Simulation summary

orthorhombic Ce₂K₂S₅ (Cmce, No. 64)
functional: r²SCAN+rVV10
elastic constant (C44): 37.0 GPa
elastic constant (C55): 17.2 GPa
elastic constant (C66): 12.0 GPa

orthorhombic MoCd₂NaF₈ (Cmmm, No. 65)
functional: r²SCAN+U shifted to the HSE06 gap
onset of direct absorption at 1 per μm: 5.58 eV
calculated onset above band gap: 2.59 eV
onset of direct absorption at 10 per μm: 6.68 eV
direct absorption at 589 nm: 0.00 per μm
efficiency of an ideal solar cell 0.5 μm thick by direct absorption: 0.2 %

monoclinic ReBa₂NaN₄ (P2₁/m, No. 11)
functional: r2SCAN meta-GGA
electron density of states mass: 0.97 m_e
effective density of conduction states at 300 K: 2.4e+19 per cm³
distance to the next conduction band: 0.63 eV
hole mass: 6.5 m_e
hole density of states mass: 13 m_e
effective density of valence states at 300 K: 1.2e+21 per cm³

Fr2TlYbF6 (Fm-3m)
functional: r2SCAN meta-GGA
sizes of spin moments (with spin-orbit coupling, Yb): 0.88 μB
net spin moment (with spin-orbit coupling): 0.92 μB per formula unit

Cr2FeIr8 (C2/m)
functional: r2SCAN meta-GGA
volume: 14 Å³ per atom

hexagonal PbTi₂C (P6₃/mmc, No. 194)
functional: r2SCAN meta-GGA
permittivity at 633 nm (ε1): 1.8
permittivity at 633 nm (ε2): 17

triclinic FeSrF₆ (P1̄, No. 2)
functional: r²SCAN+U
elastic constant (C24): 2.3 GPa
elastic constant (C25): 12.1 GPa
elastic constant (C26): -4.5 GPa
elastic constant (C34): 28.2 GPa
elastic constant (C35): 13.7 GPa
elastic constant (C36): -5.0 GPa

La4PtAg2In (R-3m)
functional: r2SCAN meta-GGA
interband ε2 (3 eV): 9.3
interband ε2 (5 eV): 7.3